Simulation summary

In₂Cd₂Hg₄Ag₂TeS₉ (space group C2) was studied in HSE06 with spin-orbit coupling, where its energy gap E_g from HSE06 with spin-orbit interaction equals 0.94 eV.